First-principles data

Compound & System & Method & Remark & Result \\
\hline
clean Ru(0001) surface & C atom (in C9H15Pt; bonded to 3 H and Pt; one of 3 alike) of the adsorbed product of the step Pt(MeCp)Me3 → C9H15Pt* + H* (Pt(MeCp)Me3 dissociates at a C-H bond of the ring's methyl), adsorbate coverage of 0.99 per nm² & PBEsol ΔSCF on r2SCAN+rVV10 geometries & not checked against measurements; the product may have lower forms; a charge-transfer final state, so the main line may lie higher & C 1s BE shift (adsorbate-free surface WF added, ref. C bonded to 3 H and Pt in MeCpPtMe3 gas) 0.25 eV \\
pristine CoSi2(111) terminated by a complete Si–Co–Si triple layer & C atom (bonded to 3 H and N; C-N 1.45 Å; one of 2 alike) of intact adsorbed Ta(NMe2)5, adsorbate coverage of 0.91 per nm² & RPBE ΔSCF on r2SCAN+rVV10 geometries & not checked against measurements; at best metastable, as a reacted form is lower; the hole is probably overscreened in this small cell; a charge-transfer final state, so the main line may lie higher & C 1s binding energy plus the adsorbate-free surface's work function, minus the 1s binding energy of C bonded to 3 H and N in gas-phase Ta(NMe2)5 1.18 eV \\
β-Si3N4(0001) termination carrying 6.0 OH + 6.0 NH per nm² & C atom (bonded to 3 H and C; C-C 1.54 Å) of intact adsorbed AlEt3, adsorbate coverage of 0.67 per nm² & HSE06 ΔSCF on r2SCAN+rVV10 geometries & not checked against measurements; the surface is metastable, as it has a lower form & C 1s XPS chemical shift vs. C bonded to 3 H and one C in gaseous triethylaluminium -1.17 eV \\
α-cristobalite SiO2(101) surface with 4.9 single silanol groups per nm² & C atom (in C2H6NSb; bonded to 3 H and N; one of 2 alike) of the adsorbed product of the step O-Sb(NMe2)2* + H → O-Sb(NMe2)* + HNMe2 (earlier: Sb(NMe2)3 binds at O-H and loses NMe2 as HNMe2), adsorbate coverage of 0.61 per nm² & HSE06 ΔSCF on r2SCAN+rVV10 geometries & not checked against measurements; the product may have lower forms; less sure, as electrons probably drifted into a level that the hole pulls down & core-level C 1s binding-energy shift (relative to C bonded to 3 H and N in gaseous Sb(NMe2)3) -0.04 eV \\
clean Ni(111) surface & C atom (in C5MoO5; bonded to O and Mo; one of 2 alike) of reacted Mo(CO)6 (split into C5MoO5 (on Ni) and CO (on Ni)), adsorbate coverage of 1.20 per nm² & RPBE ΔSCF on r2SCAN+rVV10 geometries & not checked against measurements; other products may be lower & C 1s core-level shift (work function of the adsorbate-free surface added) with respect to C bound to O and Mo in gaseous molybdenum hexacarbonyl -2.77 eV \\
4H-silicon carbide & B atom occupying a Si lattice site next to a Cl atom occupying a C lattice site, 4H polytype, charge +2, on the Si site with 4 C at 1.88 to 1.89 Å and the C site with 4 Si at 1.88 to 1.90 Å, atom: C with 1 B at 1.64 Å and 3 Si at 1.90 to 1.93 Å, 1.6 Å from the defect & PBEsol ΔSCF on r2SCAN geometries & such values missed their lab check & C 1s core-level shift relative to the same site in the perfect crystal 0.82 eV; C 1s core-level binding energy shift relative to the average over C sites in the perfect crystal 0.80 eV \\
bare, unpassivated (100) MgO & C atom (in C5H7O2; bonded to O and 2 C; one of 2 alike) of reacted acetylacetone (enol) (split into C5H7O2 (on Mg) and H (on O)), adsorbate coverage of 0.71 per nm² & r2SCAN ΔSCF on r2SCAN+rVV10 geometries & not checked against measurements; other products may be lower; less sure, as electrons probably drifted into a level that the hole pulls down & carbon 1s core-level binding-energy shift relative to C bonded to O and 2 C in gaseous Hacac, C-O 1.25 Å, C-C 1.43 to 1.50 Å -1.72 eV; final-state (screening) part of the C 1s shift (relative to C bonded to O and 2 C in gaseous Hacac, C-O 1.25 Å, C-C 1.43 to 1.50 Å) -1.02 eV \\
SiO2 film on (1-100)-oriented 4H-SiC & added C atom (bonded to 3 C at 1.41 to 1.55 Å; 0.9 Å into the 4H-SiC from the interface) at interstitial C (charge 0; 0.9 Å into the 4H-SiC from the interface) in a stack & PBEsol ΔSCF on HSE06 geometries & atoms' shifts narrowly missed their lab check; one small model of the interface; includes a wider rearrangement of the stack; atoms move off their sites & C 1s BE shift (reference: mean peak position inside defect-free 4H-SiC) 2.15 eV; C 1s initial-state shift with respect to the average binding energy in the interior of the 4H-SiC without the defect 2.43 eV; final-state contribution to the C 1s core-level shift relative to the mean line inside defect-free 4H-SiC -0.28 eV \\
clean hexagonal La2O3(0001) & C atom (in C4F3; bonded to F and C, and to O of the surface; C-F 1.33 Å, C-C 1.46 Å, C-surface O 1.21 Å) of reacted hexafluorobutadiene (split into 3 × F (on La) and C4F3 (on La and O)), adsorbate coverage of 0.83 per nm² & HSE06 ΔSCF on r2SCAN+rVV10 geometries & not checked against measurements; other products may be lower; a little less sure, as it converged slowly & C 1s CLS vs. the C site with 2 F and one C as bonded neighbors in gas-phase C4F6 -1.44 eV \\
hydroxylated monoclinic ZrO2(-111) surface (4.5 bridging OH/nm²) & C atom (bonded to 2 H, C and Ga; C-C 1.53 Å, C-Ga 1.98 Å; one of 2 alike) of intact adsorbed GaEt3, adsorbate coverage of 0.75 per nm² & r2SCAN ΔSCF on r2SCAN+rVV10 geometries & not checked against measurements; a bond of the surface opens & core-level C 1s binding-energy shift relative to C bonded to 2 H, C and Ga in gaseous GaEt3 -1.48 eV; C 1s CLS initial-state part vs C with 2 H, C and Ga neighbours in gaseous TEGa -0.62 eV; final-state (screening) part of the C 1s shift (relative to C bonded to 2 H, C and Ga in gaseous GaEt3) -0.86 eV \\
bare Ir(111) & C atom (bonded to H and 2 C, and to Ir of the surface; C-C 1.44 to 1.48 Å, C-surface Ir 2.16 Å) of intact adsorbed Ir(acac)3, coverage 0.63 per nm² & PBEsol ΔSCF on r2SCAN+rVV10 geometries & not checked against measurements & core-level C 1s binding-energy shift (relative to C bonded to H and 2 C in gaseous Ir(acac)3, after adding the adsorbate-free surface's work function) 0.68 eV \\
cubic diamond (carbon) & substitutional Rh, charge -1, atom: C with 3 C at 1.43 to 1.51 Å and 1 Rh at 1.83 Å, 1.8 Å from the defect & PBEsol ΔSCF on r2SCAN geometries & such values missed their lab check; the ground state's spin is unsure; one k-point can split like atoms by about 0.3 eV & ΔE_B(C 1s) relative to the perfect crystal -3.30 eV \\